Simulation summary

With HSE06+SOC, we obtain for positive charge carriers (holes) in Ca2OTe (P4/nmm, #129) a thermoelectric power (TEP) at 900 K with doping of 1e+18 per cubic centimetre of 657 μV K⁻¹, a thermoelectric power (TEP) at 900 K with doping of 1e+19 per cubic centimetre of 459 μV K⁻¹, a thermoelectric power (TEP) at 900 K with doping of 1e+20 per cubic centimetre of 265 μV K⁻¹ and a thermoelectric power (TEP) at 900 K with doping of 1e+21 per cubic centimetre of 101 μV K⁻¹.
With r2SCAN+SOC, we obtain for electrons in GaAlN2 (Pmc21) a thermoelectric power (TEP) at 900 K with doping of 1e+18 per cubic centimetre of -464 μV K⁻¹, a thermoelectric power (TEP) at 900 K with doping of 1e+19 per cubic centimetre of -270 μV K⁻¹ and a thermoelectric power (TEP) at 900 K with doping of 1e+20 per cubic centimetre of -106 μV K⁻¹.